Calculated properties

Calculations on RaPdF6 (space group R-3m, rhombohedral) with PET-MAD-S 1.6 (machine-learned potential) yield a C44 of 13.21 GPa, a VRH Poisson's ratio of 0.340, an aggregate compressional wave velocity VP of 3.652 km/s, a polycrystalline transverse sound velocity of 1.797 km/s and a θD^el of 244.3 K.
Calculations on Bi3InSe3Te3 (space group R3m, rhombohedral) with GFN1-xTB (tight binding) yield a C44 of 8.76 GPa and a VRH Poisson's ratio of 0.354.
Calculations on Cs4HgP2 (space group R-3m, rhombohedral) with PET-OMAD-S (machine-learned potential) yield a C44 of 4.49 GPa, a VRH Poisson's ratio of 0.315, an aggregate compressional wave velocity VP of 2.292 km/s, a polycrystalline transverse sound velocity of 1.190 km/s and a θD^el of 113.3 K.
With PET-OMat-S (machine-learned potential), we obtain for ZrTaAlC (space group P63mc, hexagonal) a C44 of 107.3 GPa, a VRH Poisson's ratio of 0.224, an aggregate compressional wave velocity VP of 5.875 km/s, a polycrystalline transverse sound velocity of 3.505 km/s and a θD^el of 459.7 K.
Calculations on BaAuSiGe2 (space group I4mm, tetragonal) with MACE-MPA-0 (machine-learned potential) yield a C44 of 33.00 GPa, a VRH Poisson's ratio of 0.312, an aggregate compressional wave velocity VP of 3.614 km/s, a polycrystalline transverse sound velocity of 1.888 km/s and a θD^el of 221.7 K.
Calculations on BeZnGeSiAs4 (space group I-4, tetragonal) with SevenNet-0 (machine-learned potential) yield a C44 of 25.51 GPa, a VRH Poisson's ratio of 0.351, an aggregate compressional wave velocity VP of 4.440 km/s, a polycrystalline transverse sound velocity of 2.126 km/s and a θD^el of 256.9 K.
With PET-OMAD-S (machine-learned potential), we obtain for aluminum monoxycarbide (space group I-42d, tetragonal) a C44 of 111.1 GPa and a VRH Poisson's ratio of 0.296.
Calculations on Ga7AsSb6 (space group R3m, rhombohedral) with PET-MAD-S 1.6 (machine-learned potential) yield a C44 of 27.58 GPa, a VRH Poisson's ratio of 0.249, a Vickers hardness HV from an empirical formula of 4.652 GPa, an aggregate compressional wave velocity VP of 4.105 km/s, a polycrystalline transverse sound velocity of 2.372 km/s and a θD^el of 258.1 K.
With MACE-MPA-0 (machine-learned potential), we obtain for Pt2AgCu3 (space group P4/mmm, tetragonal) a C44 of 82.94 GPa, a VRH Poisson's ratio of 0.337, an aggregate compressional wave velocity VP of 3.995 km/s, a polycrystalline transverse sound velocity of 1.980 km/s and a θD^el of 272.9 K.
With SevenNet-l3i5 (machine-learned potential), we obtain for TiWNbC3 (space group P3m1, trigonal) a C44 of 178.7 GPa, a VRH Poisson's ratio of 0.302, an aggregate compressional wave velocity VP of 7.190 km/s, a polycrystalline transverse sound velocity of 3.832 km/s and a θD^el of 579.3 K.
Calculations on CdZn5Se3Te3 (space group P3m1) with GGA-PBEsol yield a C44 of 17.96 GPa, a VRH Poisson's ratio of 0.320, an aggregate compressional wave velocity VP of 3.815 km/s, a polycrystalline transverse sound velocity of 1.961 km/s and a θD^el of 220.7 K.
With MACE-MPA-0 (machine-learned potential), we obtain for LaLuScCd3 (space group I4/mmm) a C44 of 38.36 GPa, a VRH Poisson's ratio of 0.312, an aggregate compressional wave velocity VP of 3.391 km/s, a polycrystalline transverse sound velocity of 1.773 km/s and a θD^el of 200.2 K.
With MACE-MPA-0 (machine-learned potential), we obtain for RuCu2Al4 (space group I4/mmm, tetragonal) a C44 of 90.98 GPa, a VRH Poisson's ratio of 0.300, an aggregate compressional wave velocity VP of 6.462 km/s, a polycrystalline transverse sound velocity of 3.453 km/s and a θD^el of 468.7 K.
With GGA-PBEsol, we obtain for NaLiTiTeO6 (space group R3, rhombohedral) a C44 of 20.22 GPa, a maximum zone-centre phonon frequency ω_max of the modelled cell of 687.1 cm^-1, a ΔH_mix relative to Na2TiTeO6 (R3) and Li2TiTeO6 (R3) of 4.622 meV atom⁻¹, a VRH Poisson's ratio of 0.237, an aggregate compressional wave velocity VP of 4.868 km/s and a polycrystalline transverse sound velocity of 2.857 km/s.
With GGA-PBEsol, we obtain for TiAg2 (space group P4/nmm, tetragonal) a C44 of 53.44 GPa, a VRH Poisson's ratio of 0.362, an aggregate compressional wave velocity VP of 4.372 km/s, a polycrystalline transverse sound velocity of 2.032 km/s and a θD^el of 266.9 K.
With rVV10, we obtain for Sn2GeS5Se (space group P3m1, trigonal) a C44 of 9.48 GPa and a VRH Poisson's ratio of 0.283.
Calculations on MgTiTeO6 (space group P312) with SevenNet-l3i5 (machine-learned potential) yield a C44 of 38.15 GPa, a VRH Poisson's ratio of 0.289, an aggregate compressional wave velocity VP of 6.048 km/s, a polycrystalline transverse sound velocity of 3.295 km/s and a θD^el of 483.4 K.
With PET-OMAD-S (machine-learned potential), we obtain for Ni2GaAl (space group P4/mmm, tetragonal) a C44 of 98.60 GPa, a VRH Poisson's ratio of 0.368, an aggregate compressional wave velocity VP of 5.333 km/s, a polycrystalline transverse sound velocity of 2.434 km/s and a θD^el of 358.7 K.
With MACE-MPA-0 (machine-learned potential), we obtain for Au2HgSnTe4 (space group I-42m, tetragonal) a C44 of 12.04 GPa, a VRH Poisson's ratio of 0.392, an aggregate compressional wave velocity VP of 2.631 km/s, a polycrystalline transverse sound velocity of 1.109 km/s and a θD^el of 114.6 K.
Calculations on CsNa2LaCl6 (space group R3, rhombohedral) with GGA-PBEsol yield a C44 of 6.53 GPa, a VRH Poisson's ratio of 0.328, an aggregate compressional wave velocity VP of 2.767 km/s, a polycrystalline transverse sound velocity of 1.399 km/s and a θD^el of 149.8 K.
Calculations on Sr2BiCl2 (space group I4/mmm, tetragonal) with SevenNet-0 (machine-learned potential) yield a C44 of 8.60 GPa, a VRH Poisson's ratio of 0.361, an aggregate compressional wave velocity VP of 3.169 km/s, a polycrystalline transverse sound velocity of 1.476 km/s and a θD^el of 154.0 K.
Calculations on YFI2 (space group P63/mmc, hexagonal) with PET-MAD-S 1.6+D3(BJ) (machine-learned potential) yield a C44 of 8.16 GPa and a VRH Poisson's ratio of 0.260.
Calculations on WSiGe (space group P3212) with PET-OMat-S (machine-learned potential) yield a C44 of 103.8 GPa, a VRH Poisson's ratio of 0.263, an aggregate compressional wave velocity VP of 5.507 km/s, a polycrystalline transverse sound velocity of 3.123 km/s and a θD^el of 423.7 K.
With PET-OMat-S (machine-learned potential), we obtain for HfNb2Pt (space group P42/mmc) a C44 of 51.81 GPa, a VRH Poisson's ratio of 0.322, an aggregate compressional wave velocity VP of 4.616 km/s, a polycrystalline transverse sound velocity of 2.365 km/s and a θD^el of 299.5 K.